compound	symmetry	case	theory	remark	result
PdAgZn2	P4/mmm	-	DFT (PBEsol)	-	near-Fermi-level density of states (DOS, window half-width ≈ 0.2 eV) 0.344 states/eV per atom; average vF 8.888 10⁵ m/s; GH 32.14 GPa; VRH-averaged elastic modulus E 89.21 GPa; C11 174.1 GPa; C12 103.7 GPa
VW2GeSi5	Fmm2	-	optB86b-vdW	-	near-Fermi-level density of states (DOS, window half-width ≈ 0.2 eV) 0.329 states/eV per atom
NbSn(001)	Cmcm	4.4 Å slab	optB88-vdW	-	near-Fermi-level density of states (DOS, window half-width ≈ 0.2 eV) 0.974 states/eV per atom
FePdSb4	P21/c	(010) surface, 12.7 Å film	WC	doubtful: the cells may differ in a second way, such as a distortion that only some of them made, so their differences needn't come from the stated change	near-Fermi-level density of states (DOS, window half-width ≈ 0.2 eV) 0.485 states/eV per atom
MgLa3Pt2AuIn2(110)	Amm2	8.0 Å slab	HSE06 hybrid DFT	-	near-Fermi-level density of states (DOS, window half-width ≈ 0.2 eV) 0.553 states/eV per atom
IrZn2Ge(0001)	P63/mmc	12.3 Å slab	LDA+SOC	-	near-Fermi-level density of states (DOS, window half-width ≈ 0.2 eV) 0.219 states/eV per atom
MgIn8(001)	I4/mmm	9.8 Å slab	BEEF-vdW	doubtful	near-Fermi-level density of states (DOS, window half-width ≈ 0.2 eV) 0.438 states/eV per atom
Mg3WN3	Cmcm	(001) surface, 11.1 Å film	DFT (PBEsol)	-	near-Fermi-level density of states (DOS, window half-width ≈ 0.2 eV) 0.201 states/eV per atom
Zr2TiVN4(11-20)	R3m	4.6 Å slab	HSE03	-	near-Fermi-level density of states (DOS, window half-width ≈ 0.2 eV) 0.487 states/eV per atom
Sc3Pt2Ga3	-	slab model of the (10-10) surface, thickness ≈ 12 Å, indices referred to the ordered cell, Ir substituted for the outermost Pt	DFT (PBEsol)	-	near-Fermi-level density of states (DOS, window half-width ≈ 0.2 eV) 0.571 states/eV per atom
Pd8In	-	slab model of the (110) surface, approximately 12 Å thick, {100} in cubic notation	r2SCAN meta-GGA	-	near-Fermi-level density of states (DOS, window half-width ≈ 0.2 eV) 1.164 states/eV per atom
NiCu	-	(001) film, about 12 Å thick, with Ag for the outermost Cu	HSE06 hybrid DFT	-	near-Fermi-level density of states (DOS, window half-width ≈ 0.2 eV) 0.205 states/eV per atom; spin polarization P close to the Fermi level -15.09 %; maximum local spin moment 0.989 μ_B
CoNiSi(001)	Pnma	10.5 Å slab	DFT (PBEsol)	-	near-Fermi-level density of states (DOS, window half-width ≈ 0.2 eV) 0.959 states/eV per atom
Ti3VAl2N2	P3m1	-	r2SCAN meta-GGA	-	near-Fermi-level density of states (DOS, window half-width ≈ 0.2 eV) 0.524 states/eV per atom
Pt2NiAl4	R-3m	-	r2SCAN+rVV10	-	near-Fermi-level density of states (DOS, window half-width ≈ 0.2 eV) 0.387 states/eV per atom
TaPtSe3Te	Cm	freestanding sheet, 4-layer stack	r2SCAN+D3(BJ)	-	near-Fermi-level density of states (DOS, window half-width ≈ 0.2 eV) 0.554 states/eV per atom